First-principles data

[r²SCAN] thortveitite-type In2Si2O7: depth of the self-trapped hole's level = 2.24 eV, hole self-trapping energy = 0.914 eV
[r²SCAN] Li3Bi5(PO4)6 (space group P1): depth of the self-trapped hole's level = 2.70 eV, hole self-trapping energy = 1.011 eV